When Pb4S3Se (Pmmn) (on the lattice of Hg4S3Se) is calculated with GGA-PBEsol, the ⟨d_NN⟩ is 2.888 Å and the ⟨d⟩ from the Pb site to its 4 NNs is 2.925 Å.
When tin sesquioxide (Sn₂O₃) (No. 12) (+2% biaxial strain parallel to (001), zero out-of-plane strain) is calculated with r2SCAN+D3(BJ), the ⟨d_NN⟩ is 2.077 Å, the minimum first-shell coordination distance d_min of O is 2.040 Å and the maximum distance from O to its first-shell neighbors is 2.121 Å.
We ran HSE on CdGa₄P₄Se (No. 160) ([1-100]–[11-20] shear strain: +3.6%) and found that its ⟨d_NN⟩ is 2.386 Å, its minimum first-shell coordination distance d_min of Ga is 2.364 Å and its maximum distance from Ga to its first-shell neighbors is 2.423 Å.
When Cd₄SSeTe₂ (No. 160) (+1% biaxial strain parallel to (0001), zero out-of-plane strain) is calculated with HSE, the ⟨d_NN⟩ is 2.693 Å, the minimum first-shell coordination distance d_min of Se is 2.665 Å and the maximum distance from Se to its first-shell neighbors is 2.716 Å.